First-principles data

Ta substituting for Mo at the (112)[1-10] symmetric tilt grain boundary in C11b MoSi2, substituting on the most compressed Mo site, one solute atom per 0.82 nm² by r2SCAN (remark: not checked against measurements) -> segregation energy from a substitutional site in bulk MoSi2 (negative if bound) -0.02 eV